Calculations on FrFeSe2 (C2/c) with r2SCAN+rVV10 shifted to the HSE06 gap yield a RI at 589 nm (along b) of 2.42, a refractive index at 589 nm nearly normal to the bc plane of 2.45 and a refractive index at 589 nm at 4° to the c axis of 2.84.

With r2SCAN+rVV10, we obtain for K3InPa2Te6 (C2/m) a maximum spin moment within an atomic sphere of 1.04 μ_B.

With r2SCAN+rVV10, we obtain for Y2BiAs (P63/mmc) an arsenic 4s band centre (filled states only, Fermi level at zero) of -10.86 eV, a 4p orbital population per As atom (occupied states) of 4.0 and an arsenic 4p band centre (filled states only, Fermi level at zero) of -2.83 eV.

Calculations on C7H13IO5 (C2) with r2SCAN+rVV10 yield a volume of 9.4 Å^3/atom.